According to PBEsol, Bi2TaNbO8 (Pm) (+1.5% uniaxial strain along [100]) has a lattice parameter along the a axis of 4.629 Å, a lattice constant b of 3.214 Å, a unit-cell edge length c of 11.36 Å, a density of 8.056 g/cm^3, a mean NN distance of 2.042 Å and a smallest first-neighbour distance of tantalum of 1.900 Å.
At the PBEsol level, monoclinic Ni<sub>4</sub>Mg<sub>3</sub>Si<sub>3</sub> (nickel magnesium silicide) (Pm) shows a mean bond length between the Mg site and its 11 nearest neighbours of 2.748 Å.
At the PBEsol level, monoclinic In<sub>2</sub>Ga<sub>2</sub>SbBi<sub>3</sub> (Pm) shows a smallest first-neighbour distance of gallium of 2.898 Å and a distance from Ga to its farthest first-shell neighbor of 3.009 Å.
At the PET-OMAD-S (machine-learned potential) level, tetragonal VNbC<sub>2</sub> (vanadium niobium carbide) (P4/mmm) shows an energy relative to the R-3m ordering of 34.60 meV atom⁻¹.